At the r2SCAN meta-GGA level, Cu5Au6 [I4/mmm, No. 139] shows an average vacancy-set energy of 0.59 eV. According to r2SCAN meta-GGA, Mn3Co4Ge [I4/mmm, No. 139] has an average vacancy-set energy of 1.74 eV.